Simulation summary

AgCuHgGeSe4 in I-4, temperature: 300 | Boltzmann equation in r2SCAN+rVV10 | average relative linewidth ⟨Γ/ω⟩ at 300 K from the r2SCAN phonon Boltzmann equation 6.90 % | relative coherence contribution to the lattice thermal conductivity at 300 K (BTE, r2SCAN) 28.00 %
orthorhombic potassium gold selenide KAuSe in No. 63 | Boltzmann equation in r2SCAN | average relative linewidth ⟨Γ/ω⟩ at 300 K from the r2SCAN phonon Boltzmann equation 8.10 %
Mg2ZnO3 in Immm, temperature: 300 | Boltzmann equation in r2SCAN | average relative linewidth ⟨Γ/ω⟩ at 300 K from the r2SCAN phonon Boltzmann equation 1.89 % | relative coherence contribution to the lattice thermal conductivity at 300 K (BTE, r2SCAN) 3.14 %
orthorhombic BiCd2O2(AsO4) in No. 36 | Boltzmann equation in r2SCAN | average relative linewidth ⟨Γ/ω⟩ at 300 K from the r2SCAN phonon Boltzmann equation 12.92 %
Mg3MnTe4 in Pmm2, temperature: 300 | Boltzmann equation in r2SCAN | average relative linewidth ⟨Γ/ω⟩ at 300 K from the r2SCAN phonon Boltzmann equation 0.91 % | relative coherence contribution to the lattice thermal conductivity at 300 K (BTE, r2SCAN) 0.71 %
cubic MoZn3 intermetallic in No. 221, temperature: 300 | Boltzmann equation in r2SCAN | average relative linewidth ⟨Γ/ω⟩ at 300 K from the r2SCAN phonon Boltzmann equation 0.50 % | relative coherence contribution to the lattice thermal conductivity at 300 K (BTE, r2SCAN) 1.00 %
monoclinic bismuth copper selenide BiCu3Se4 in No. 8, temperature: 300 | Boltzmann equation in r2SCAN | average relative linewidth ⟨Γ/ω⟩ at 300 K from the r2SCAN phonon Boltzmann equation 6.53 % | relative coherence contribution to the lattice thermal conductivity at 300 K (BTE, r2SCAN) 12.84 %
rock-salt lead selenide in No. 225 | Boltzmann equation in r2SCAN | average relative linewidth ⟨Γ/ω⟩ at 300 K from the r2SCAN phonon Boltzmann equation 13.98 %
monoclinic platinum selenide Pt2Se3 in No. 12, temperature: 300 | Boltzmann equation in r2SCAN | average relative linewidth ⟨Γ/ω⟩ at 300 K from the r2SCAN phonon Boltzmann equation 4.63 % | relative coherence contribution to the lattice thermal conductivity at 300 K (BTE, r2SCAN) 14.33 %
orthorhombic cesium tantalum oxide Cs3TaO4 in No. 62 | Boltzmann equation in r2SCAN | average relative linewidth ⟨Γ/ω⟩ at 300 K from the r2SCAN phonon Boltzmann equation 21.74 %
tetragonal TlBrF in No. 127, temperature: 300 | Boltzmann equation in r2SCAN | average relative linewidth ⟨Γ/ω⟩ at 300 K from the r2SCAN phonon Boltzmann equation 21.33 %
W7MoSe16 in P-6m2 | Boltzmann equation in r2SCAN+rVV10 | average relative linewidth ⟨Γ/ω⟩ at 300 K from the r2SCAN phonon Boltzmann equation 0.20 % | directionally averaged lattice thermal conductivity κL at 300 K from the r2SCAN phonon BTE 32.38 W m-1 K-1